{"compound": "single I_Rh defect on a site 4.5 Å under the stepped (211) surface of Rh", "method": "RPBE on rescaled rev-vdW-DF2 geometries", "remark": "the same calculation in rev-vdW-DF2 missed its lab check on pure metals", "ΔE for host + HI(g) → host with I replacing one Rh + ½ H2(g) + Rh(s) [eV]": 2.92}